## Ge₂₁Te₇₉ glass
r²SCAN with HSE06's shift results
remark: a learned potential made the glass
index of refraction (n) for 1550 nm light: 4.522

## Ge₂₆Te₂₉Se₄₅ glass
r²SCAN with HSE06's shift results
remark: a learned potential made the glass
index of refraction (n) for 1550 nm light: 3.066

## As₅₀P₈Te₄₂ glass
r²SCAN with HSE06's shift results
remark: a learned potential made the glass
index of refraction (n) for 1550 nm light: 4.627

## Ag₁₈Si₂₅S₅₇ glass
r²SCAN with HSE06's shift results
remark: a learned potential made the glass
index of refraction (n) for 1550 nm light: 2.195